With MACE-MPA-0 (machine-learned potential), we obtain for YScGa in P4/nmm a bulk modulus B_0 of 57 GPa.
Calculations on HfV₃Si₂C₂ in P3m1 with DFT-PBEsol (remark: without LO-TO splitting) yield a highest optical phonon frequency at Γ of 664 cm^-1.
With DFT (LDA), we obtain for AuSCl in P1̄ (remark: without LO-TO splitting) a highest optical phonon frequency at Γ of 452 cm^-1.
With optB88-vdW, we obtain for marcasite-type RuN₂ a lowest Γ-point phonon frequency excluding acoustic modes (imaginary reported as negative) of 187.3 cm^-1.
With PET-OMat-S (machine-learned potential), we obtain for Na₂CuNbS₄ in I4̄2m a stiffness matrix element C44 of 2.32 GPa and a Hill-averaged Poisson ratio of 0.414.
Calculations on Li₂BaTiO₄ in I4̄2m with DFT-PBEsol (remark: without LO-TO splitting) yield a highest optical phonon frequency at Γ of 712 cm^-1.
Calculations on Y₂Cu₂Te in P6̄m2 with DFT-PBEsol yield a lowest Γ-point phonon frequency excluding acoustic modes (imaginary reported as negative) of 78.91 cm^-1, an ab-plane electron-phonon resistivity at 300 K of 34.08 μΩ-cm, a phonon-induced electrical resistivity in the c direction at 300 K of 104.9 μΩ-cm, a λ of 0.407 and an electronic MFP λ_e (T = 300 K) of 5.418 nm.
Calculations on VTaCSe₂ in P3m1 (biaxial ε_∥ = +1.5%, (112̄0) plane) with LDA (VWN) yield a density of electronic states g(E) within roughly 0.2 eV on either side of the Fermi level of 0.235 states/eV per atom.
Calculations on BaIrF6 in R-3m (+0.75% biaxial strain in the (11-20) plane) with SevenNet-l3i5 (machine-learned potential) (remark: without LO-TO splitting) yield a highest optical phonon frequency at Γ of 574 cm^-1.
With vdW-DF-cx, we obtain for Sc₂HfAu in P4/mmm a lowest Γ-point phonon frequency excluding acoustic modes (imaginary reported as negative) of 81.26 cm^-1.
With DFT-PBEsol, we obtain for Mg₄HfGe₃O₁₂ in P1̄ a lowest Γ-point phonon frequency excluding acoustic modes (imaginary reported as negative) of -65.22 cm^-1, an average ε_∞ of 4.182 and an isotropically averaged refractive index n(λ → ∞) of 2.045.
With DFT (LDA), we obtain for antiperovskite Mg₃NBi a ΔH_f of -0.61 eV atom⁻¹.